At the binary-encounter-Bethe (BEB) theory on G0W0 levels//ωB97X-D3(BJ) level, gaseous ZrF4(PH3) (name: tetrafluoro(phosphine)zirconium) (remark: not checked against measurements) shows a Maxwellian EII rate coefficient at kT_e = 2 eV of 7.9e-17 m³/s, a Maxwellian EII rate coefficient at kT_e = 3 eV of 1e-15 m³/s, a Maxwellian EII rate coefficient at kT_e = 5 eV of 9.7e-15 m³/s and a Maxwellian EII rate coefficient at kT_e = 10 eV of 6.6e-14 m³/s.
According to binary-encounter-Bethe (BEB) theory on G0W0 levels//ωB97X-D3(BJ), gaseous SnF4(NMe3) (name: tetrafluoro(trimethylamine)tin) (remark: not checked against measurements) has a Maxwellian EII rate coefficient at kT_e = 2 eV of 9e-17 m³/s, a Maxwellian EII rate coefficient at kT_e = 3 eV of 1.3e-15 m³/s, a Maxwellian EII rate coefficient at kT_e = 5 eV of 1.3e-14 m³/s and a Maxwellian EII rate coefficient at kT_e = 10 eV of 8.9e-14 m³/s.
According to binary-encounter-Bethe (BEB) theory on G0W0 levels//ωB97X-D3(BJ), gaseous ZnCpMe (name: (cyclopentadienyl)(methyl)zinc) (remark: not checked against measurements) has a Maxwellian EII rate coefficient at kT_e = 2 eV of 6.7e-16 m³/s, a Maxwellian EII rate coefficient at kT_e = 3 eV of 4.5e-15 m³/s, a Maxwellian EII rate coefficient at kT_e = 5 eV of 2.6e-14 m³/s and a Maxwellian EII rate coefficient at kT_e = 10 eV of 1.3e-13 m³/s.
At the binary-encounter-Bethe (BEB) theory on G0W0 levels//ωB97X-D3(BJ) level, gaseous GaCl(OH)2 (name: chlorodihydroxogallium) (remark: not checked against measurements) shows a Maxwellian EII rate coefficient at kT_e = 2 eV of 1.2e-16 m³/s, a Maxwellian EII rate coefficient at kT_e = 3 eV of 1.3e-15 m³/s, a Maxwellian EII rate coefficient at kT_e = 5 eV of 1e-14 m³/s and a Maxwellian EII rate coefficient at kT_e = 10 eV of 5.9e-14 m³/s.
At the binary-encounter-Bethe (BEB) theory on G0W0 levels//ωB97X-D3(BJ) level, gaseous IrI3 (name: iridium triiodide) (remark: not checked against measurements; a ground state's spin is unsure) shows a Maxwellian EII rate coefficient at kT_e = 2 eV of 1.6e-15 m³/s, a Maxwellian EII rate coefficient at kT_e = 3 eV of 1e-14 m³/s, a Maxwellian EII rate coefficient at kT_e = 5 eV of 5.2e-14 m³/s and a Maxwellian EII rate coefficient at kT_e = 10 eV of 2.2e-13 m³/s.
At the binary-encounter-Bethe (BEB) theory on G0W0 levels//ωB97X-D3(BJ) level, gaseous AuI2 (name: gold diiodide) (remark: not checked against measurements) shows a Maxwellian EII rate coefficient at kT_e = 2 eV of 8.7e-16 m³/s, a Maxwellian EII rate coefficient at kT_e = 3 eV of 6.2e-15 m³/s, a Maxwellian EII rate coefficient at kT_e = 5 eV of 3.5e-14 m³/s and a Maxwellian EII rate coefficient at kT_e = 10 eV of 1.5e-13 m³/s.
At the binary-encounter-Bethe (BEB) theory on G0W0 levels//ωB97X-D3(BJ) level, gaseous PbBr2 (name: lead dibromide) (remark: not checked against measurements; too low, as an outer core shell is left out) shows a Maxwellian EII rate coefficient at kT_e = 2 eV of 6.6e-16 m³/s, a Maxwellian EII rate coefficient at kT_e = 3 eV of 5e-15 m³/s, a Maxwellian EII rate coefficient at kT_e = 5 eV of 2.8e-14 m³/s and a Maxwellian EII rate coefficient at kT_e = 10 eV of 1.2e-13 m³/s.
At the binary-encounter-Bethe (BEB) theory on Hartree-Fock orbitals with an ωB97M-V threshold level, gaseous SnCl3(OSiMe3) (name: trichloro(trimethylsiloxo)tin) (remark: not checked against measurements) shows a Maxwellian EII rate coefficient at kT_e = 2 eV of 3.3e-16 m³/s.
According to binary-encounter-Bethe (BEB) theory on G0W0 levels//ωB97X-D3(BJ), gaseous MoFCl5 (name: pentachlorofluoromolybdenum) (remark: not checked against measurements) has a Maxwellian EII rate coefficient at kT_e = 2 eV of 3.8e-16 m³/s, a Maxwellian EII rate coefficient at kT_e = 3 eV of 3.8e-15 m³/s, a Maxwellian EII rate coefficient at kT_e = 5 eV of 2.8e-14 m³/s and a Maxwellian EII rate coefficient at kT_e = 10 eV of 1.5e-13 m³/s.
At the binary-encounter-Bethe (BEB) theory on G0W0 levels//ωB97X-D3(BJ) level, gaseous Hf(NMe2)2(OH) (name: bis(dimethylamido)(hydroxo)hafnium) (remark: not checked against measurements) shows a Maxwellian EII rate coefficient at kT_e = 2 eV of 2.2e-15 m³/s, a Maxwellian EII rate coefficient at kT_e = 3 eV of 1e-14 m³/s, a Maxwellian EII rate coefficient at kT_e = 5 eV of 4.7e-14 m³/s and a Maxwellian EII rate coefficient at kT_e = 10 eV of 2e-13 m³/s.
According to binary-encounter-Bethe (BEB) theory on G0W0 levels//ωB97X-D3(BJ), gaseous AlBr3(C2H4) (name: tribromo(ethylene)aluminium) (remark: not checked against measurements) has a Maxwellian EII rate coefficient at kT_e = 2 eV of 6.2e-16 m³/s, a Maxwellian EII rate coefficient at kT_e = 3 eV of 5.3e-15 m³/s, a Maxwellian EII rate coefficient at kT_e = 5 eV of 3.4e-14 m³/s and a Maxwellian EII rate coefficient at kT_e = 10 eV of 1.6e-13 m³/s.
At the binary-encounter-Bethe (BEB) theory on G0W0 levels//ωB97X-D3(BJ) level, gaseous IrMe(CO)3 (name: tricarbonyl(methyl)iridium) (remark: not checked against measurements) shows a Maxwellian EII rate coefficient at kT_e = 2 eV of 7.2e-16 m³/s, a Maxwellian EII rate coefficient at kT_e = 3 eV of 4.8e-15 m³/s, a Maxwellian EII rate coefficient at kT_e = 5 eV of 2.7e-14 m³/s and a Maxwellian EII rate coefficient at kT_e = 10 eV of 1.3e-13 m³/s.
According to binary-encounter-Bethe (BEB) theory on G0W0 levels//ωB97X-D3(BJ), gaseous ZrEt4 (name: tetraethylzirconium) (remark: not checked against measurements) has a Maxwellian EII rate coefficient at kT_e = 2 eV of 1.2e-15 m³/s, a Maxwellian EII rate coefficient at kT_e = 3 eV of 8.4e-15 m³/s, a Maxwellian EII rate coefficient at kT_e = 5 eV of 4.9e-14 m³/s and a Maxwellian EII rate coefficient at kT_e = 10 eV of 2.4e-13 m³/s.
At the binary-encounter-Bethe (BEB) theory on G0W0 levels//ωB97X-D3(BJ) level, gaseous SeHI (name: hydridoiodoselenium) (remark: not checked against measurements) shows a Maxwellian EII rate coefficient at kT_e = 2 eV of 6.1e-16 m³/s, a Maxwellian EII rate coefficient at kT_e = 3 eV of 4.2e-15 m³/s, a Maxwellian EII rate coefficient at kT_e = 5 eV of 2.3e-14 m³/s and a Maxwellian EII rate coefficient at kT_e = 10 eV of 9.6e-14 m³/s.
At the binary-encounter-Bethe (BEB) theory on Hartree-Fock orbitals with an ωB97M-V threshold level, gaseous InMe2(OMe) (name: methoxodimethylindium) (remark: not checked against measurements) shows a Maxwellian EII rate coefficient at kT_e = 2 eV of 4.6e-16 m³/s, a Maxwellian EII rate coefficient at kT_e = 3 eV of 3.3e-15 m³/s and a Maxwellian EII rate coefficient at kT_e = 5 eV of 2e-14 m³/s.
According to binary-encounter-Bethe (BEB) theory on G0W0 levels//ωB97X-D3(BJ), gaseous WCl (name: tungsten monochloride) (remark: not checked against measurements) has a Maxwellian EII rate coefficient at kT_e = 2 eV of 8.4e-16 m³/s, a Maxwellian EII rate coefficient at kT_e = 3 eV of 5.1e-15 m³/s, a Maxwellian EII rate coefficient at kT_e = 5 eV of 2.5e-14 m³/s and a Maxwellian EII rate coefficient at kT_e = 10 eV of 9.9e-14 m³/s.